Computed values

perovskite-type CdVO3 | r2SCAN | maximum atomic magnetic moment μ_max 0.84 μ_B | saturation magnetic polarisation Js 0.22 T | magnitude of the spin polarization at the Fermi level 100 % | FM stabilisation energy against the most favourable competing order 4.9 meV per magnetic atom
LiMnSb (space group P4/nmm) | r2SCAN+rVV10 | maximum atomic magnetic moment μ_max 4.21 μ_B | saturation magnetic polarisation Js 0.00 T | FM stabilisation energy against the most favourable competing order -305.4 meV per magnetic atom
BaNi3V2O8(OH)2 (space group R-3m, #166) | r2SCAN+U (remark: the magnetic order is undecided) | maximum atomic magnetic moment μ_max 1.67 μ_B | saturation magnetic polarisation Js 0.34 T | FM stabilisation energy against the most favourable competing order 0.0 meV per magnetic atom
CrCl (space group C2/m, #12) | r2SCAN+rVV10 | maximum atomic magnetic moment μ_max 3.34 μ_B | saturation magnetic polarisation Js 0.00 T